Calculated properties

formula & symmetry & system & method & remark & result \\
\hline
monoclinic zirconia & - & As_Zr defect, spin magnetic moments of 1 and 0 μB in charge states 0 and -1, respectively & r2SCAN & one charge is never the lowest (negative U); the host also self-traps holes; such energies were too low in their lab check & vertical emission energy if radiative (hole capture at charge -1) 0.37 eV; vertical photoionization energy (hole release from charge 0) 2.27 eV \\
ZB gallium arsenide & - & (Hᵢ–Ga_As) defect complex, spin magnetic moments of 0 and 1 μB in charge states +1 and 0, respectively & DD-r2SCAN & the spin is unsure; such values missed their lab check & vertical emission energy if radiative (electron capture at charge +1) 0.83 eV; vertical photoionization energy (hole release from charge +1) 0.52 eV \\
wurtzite aluminum nitride & - & (V_N–Ca_Al) defect complex, spin magnetic moments of 0 and 1 μB in charge states 0 and -1, respectively & HISS & such values missed their lab check & vertical emission energy if radiative (electron capture at charge 0) 0.57 eV; vertical photoionization energy (electron release from charge -1) 2.31 eV; vertical emission energy if radiative (hole capture at charge -1) 4.31 eV; vertical photoionization energy (hole release from charge 0) 6.05 eV \\
beta-silicon nitride & P6₃/m, hexagonal & (Ge_Si–Ge_Si) defect complex, total spin moment of 1 μB in the -1 charge state and 0 μB in the -2 charge state, with a metastable structure in the -1 charge state & DD-r2SCAN & it has rearranged away from the named sites; one charge is never the lowest (negative U); such values missed their lab check & vertical emission energy if radiative (electron capture at charge -1) 1.50 eV; vertical photoionization energy (electron release from charge -2) 4.33 eV; vertical emission energy if radiative (hole capture at charge -2) 2.62 eV; vertical photoionization energy (hole release from charge -1) 5.45 eV \\
diamond cubic silicon & - & (Se_Si–Pt_Si) defect complex, spin magnetic moments of 1 and 2 μB in charge states +1 and 0, respectively & HSE06 & the spin is unsure; such energies were too low in their lab check & vertical emission energy if radiative (electron capture at charge +1) 0.31 eV; vertical photoionization energy (electron release from charge 0) 0.56 eV; vertical emission energy if radiative (hole capture at charge 0) 0.58 eV; vertical photoionization energy (hole release from charge +1) 0.83 eV \\
α-quartz SiO2 & P3221 & B on Si's site next to Ge on Si's site, net spin 1 μB at charge -2 and 0 μB at charge -3, in a metastable form at charge -2 & HISS & it has rearranged away from the named sites; one charge is never the lowest (negative U); the pair isn't bound at some charges; an unsure charge correction; such values missed their lab check & vertical emission energy if radiative (electron capture at charge -2) 1.33 eV; vertical photoionization energy (electron release from charge -3) 4.41 eV; vertical emission energy if radiative (hole capture at charge -3) 4.57 eV; vertical photoionization energy (hole release from charge -2) 7.64 eV \\
ordered Hf₀.₅Zr₀.₅O₂ & Pc, monoclinic & Rh_Hf defect, spin magnetic moments of 0 and 1 μB in charge states -1 and -2, respectively & HSE06 & such energies were too low in their lab check & vertical emission energy if radiative (electron capture at charge -1) 0.53 eV; vertical photoionization energy (electron release from charge -2) 3.44 eV \\
A-type lanthanum oxide & - & Ni_La defect, spin magnetic moments of 4 and 3 μB in charge states +1 and 0, respectively & HISS & the same atoms are lower as another defect; such values missed their lab check & vertical emission energy if radiative (electron capture at charge +1) 3.39 eV; vertical photoionization energy (electron release from charge 0) 5.78 eV \\
bixbyite indium oxide & Ia3̄, cubic & Br_O defect, spin magnetic moments of 1 and 0 μB in charge states +2 and +1, respectively & r2SCAN & one charge would lose its carrier to a band; such energies were too low in their lab check & vertical emission energy if radiative (electron capture at charge +2) 0.95 eV \\
c-boron nitride & - & C_N defect, spin magnetic moments of 0 and 1 μB in charge states +1 and 0, respectively & HSE06 & such energies were too low in their lab check & vertical emission energy if radiative (electron capture at charge +1) 4.45 eV; vertical photoionization energy (hole release from charge +1) 1.34 eV \\
rutile titanium dioxide & - & Ru_Ti defect, spin magnetic moments of 2 and 1 μB in charge states 0 and -1, respectively & DD-r2SCAN & depends on the cell's size; such values missed their lab check & vertical emission energy if radiative (electron capture at charge 0) 0.55 eV; vertical photoionization energy (electron release from charge -1) 1.93 eV \\
β-Ga2O3 & C2/m & Zn on Ga's site, on the Ga site with 4 O neighbours at a mean 1.84 Å, net spin 2 μB at charge +1 and 1 μB at charge 0, in a metastable form at charge 0 & HSE06 & such energies were too low in their lab check & vertical emission energy if radiative (electron capture at charge +1) 2.20 eV \\